DFT results

Ca2NiPtN [P4/mmm] | DFT-HSE06 | elastic constant C33 310.4 GPa | elastic constant C44 33.54 GPa | Poisson's ratio (Hill average) 0.275 | longitudinal speed of sound in a polycrystal 4.835 km/s | transverse speed of sound in a polycrystal 2.696 km/s | elastic Debye temperature 344.3 K
NiSi2Ti2 [#127] | DFT-HSE06 | calculated band gap 0.0 eV
HfCoCuSi2 [I-4m2] | DFT-PBEsol (remark: without LO-TO splitting) | highest zone-center phonon frequency 517 cm⁻¹
AgCsF4Rb2 [#44] | SG4 (remark: doubtful: it includes the strain energy of another functional's geometry) | formation energy -2.1 eV per atom
N4Nb3Ru [#164] | DFT-HSE06 | density of states within about 0.2 eV of the Fermi level 0.556 states/eV per atom
MgOSr3 [#221] | PET-OMAD-S (machine-learned potential) (remark: without LO-TO splitting) | highest zone-center phonon frequency 202 cm⁻¹
ZrMoN2 [Pmmn] | DFT-PBEsol | formation energy -1.1 eV per atom
In3Ga2As4Sb [R3m] | PET-OMAD-S (machine-learned potential) (remark: without LO-TO splitting) | highest zone-center phonon frequency 248 cm⁻¹
AlInPSb [#160] | DFT-r2SCAN | density 4.448 g/cm³ | mean distance to the nearest neighbour 2.582 Å | lattice constant a 4.255 Å | lattice constant c 42.08 Å | mean distance from the P site to its 4 nearest neighbours 2.563 Å
Na6OTe2 [#164] | GW (G₀W₀@PBEsol) | calculated smallest direct gap 2.614 eV
CaYTeSe [Cm] | N12 | volume 26 Å³ per atom
CsF4O2OsRb [#8], +3% (001) biaxial strain | DFT-r2SCAN | static dielectric constant 9
AlH5Li2 [#123] | PBEsol+D3(BJ) | formation energy -0.1 eV per atom
Zn2TiSnO6 [R3] | MACE-MPA-0 (machine-learned potential) | volume 11 Å³ per atom
GeNiO6Y2 [#148] | DFT-HSE06 | density 6.160 g/cm³ | mean distance to the nearest neighbour 1.964 Å | lattice constant a 5.435 Å | lattice constant c 12.81 Å | mean distance from the Ni site to its 6 nearest neighbours 2.053 Å
GeMoN4Na2 [#82], -1.6% strain applied along the [001] axis | DFT-r2SCAN | volume 14 Å³ per atom
InMgPdRu [#216], -1.6% (111) biaxial strain | optB88-vdW | volume 16 Å³ per atom
La2NiSi2Zn [#25] | DFT-HSE06 | calculated band gap 0.0 eV
Mo4Nb3Ta [#123] | PET-MAD-S 1.6 (machine-learned potential) | lowest optical phonon at the zone centre (negative if imaginary) 56.19 cm⁻¹
NbPt6Ga [P4/mmm] | DFT-PBEsol | density 18.32 g/cm³ | mean distance to the nearest neighbour 2.761 Å | lattice constant a 3.929 Å | lattice constant c 7.829 Å | mean distance from the Pt site to its 12 nearest neighbours 2.775 Å
AlB2GaN4 [#38] | DFT-PBEsol | static dielectric constant 10
Au2GaTi [#194] | DFT-HSE06 | density of states within about 0.2 eV of the Fermi level 0.475 states/eV per atom
LuPt [#63] | DFT-PBEsol | calculated band gap 0.0 eV
hexagonal molybdenum phosphide, -1.5% (11-20) biaxial strain | DFT-r2SCAN | lattice constant a 3.210 Å | lattice constant c 3.131 Å | density 7.441 g/cm³ | mean distance to the nearest neighbour 2.428 Å | shortest distance from P to its first shell of neighbours 2.428 Å | longest distance from P to its first shell of neighbours 2.440 Å [experiment: unstrained MoP (P-6m2): density 7.271 g/cm³ (X-ray); unstrained MoP (WC type, hexagonal, P-6m2): a = 3.23, c = 3.207 Å]
Na2SiTe4Zn [#82] | PET-OMat-S (machine-learned potential) | bulk modulus 22 GPa
MgGaAlO4 [Imma] | r2SCAN+D3(BJ) | formation energy -2.8 eV per atom
GeIr3Pd3Si2 [#174], same cell size and shape as Pd3Ni3GeSi2 | DFT (LDA) | density of states within about 0.2 eV of the Fermi level 0.600 states/eV per atom
AlAs4B3 [#160] | DFT-PBEsol | volume 16 Å³ per atom
YMnFeAl2C [Pmmm] | DFT-PBEsol (remark: doubtful: the cell and its end members may not have kept one structure) | energy of mixing from YMn2Al2C and YFe2Al2C in the P4/mmm structure 9.855 meV/atom
KRhSe2 [R-3m] | DFT-r2SCAN | hole mass (harmonic mean over directions) 1.242 m_e
IrO4Ru [#65] | HSE12s | density of states within about 0.4 eV of the Fermi level 0.284 states/eV per atom
LaNi2OP [#63] | HISS+SOC | density of states within about 0.2 eV of the Fermi level 0.271 states/eV per atom